{"formula": "MnBi2Te4", "sg": "R-3m", "xc": "DFT-LDA", "remark": "doubtful: it includes the strain energy of another functional's geometry", "enthalpy of formation [eV per atom]": -0.12}
{"formula": "ordered Ge0.5Si0.5O2(001) surface", "sg": "P21/c", "case": "9.4 Å slab", "xc": "PBEsol+D3", "remark": "doubtful: it includes the strain energy of another functional's geometry", "surface formation energy [J m⁻²]": 2.19}
{"formula": "CaZnO2(11-20) surface", "sg": "R-3m", "case": "8.0 Å slab", "xc": "r²SCAN", "IP [eV]": 4.10}
{"formula": "LiGaSSe", "sg": "P3m1", "xc": "GGA-PBE", "lattice constant a [Å]": 3.667, "cell length c [Å]": 6.274, "mass density [g/cm³]": 4.266, "average nearest-neighbour interatomic distance [Å]": 2.577, "average distance from Li to its 8 nearest neighbors [Å]": 2.819}